{"formula": "Al4P3Sb", "sg": "Amm2", "case": "+2% uniaxial strain along [100]", "xc": "PBEsol", "longest center-to-vertex distance in the Sb coordination polyhedron [angstrom]": 2.581, "mean transverse normal strain [%]": -0.526}
{"formula": "NaAuH₂", "sg": "R-3m, #166", "xc": "HSE06", "theoretical minimum direct energy gap [eV]": 2.989}
{"formula": "KRbLi2ZrTe4", "sg": "P2", "xc": "AM05", "remark": "doubtful: it includes the strain energy of another functional's geometry", "enthalpy of formation [eV/atom]": -1.0}
{"formula": "B₃AlP₃Sb", "sg": "Cm, #8", "xc": "r2SCAN", "conduction-band effective mass [m_e]": 0.32}
{"formula": "AsSb3Se4Te2", "sg": "Pm", "xc": "HSE06+D3(BJ)", "average volume per atom [Å3/atom]": 26}
{"formula": "NiAs-type SnCu", "xc": "HISS", "remark": "without LO-TO splitting", "top zone-centre optical mode [1/cm]": 231}
{"formula": "Rb4AuBr3", "sg": "Cmmm", "xc": "vdW-DF-cx", "conduction-band effective mass [m_e]": 0.58}
{"formula": "Pb₃MgGeTe₅", "sg": "R3m, #160", "xc": "PBEsol", "enthalpy of formation [eV/atom]": -0.4}
{"formula": "ordered Si₀.₅Ge₀.₅O₂", "sg": "P1, #1", "xc": "r2SCAN", "frequency of the highest optical mode at Γ in the computed cell [1/cm]": 1128, "GeO₂–SiO₂ mixing energy (C2 endmembers as reference) [meV atom⁻¹]": 11.27}
{"formula": "In₂Al₂N₃P", "sg": "C2, #5", "xc": "GW (G₀W₀@HSE06)", "theoretical bandgap energy [eV]": 1.6}
{"formula": "AlSbSiS", "sg": "P3m1, #156", "xc": "HSE06+D3(BJ)", "theoretical minimum direct energy gap [eV]": 1.482}
{"formula": "Sc3As2S", "sg": "Immm", "case": "at 15 GPa", "xc": "LDA", "electronic density of states near the Fermi level (within about 0.2 eV) [states/eV per atom]": 0.264}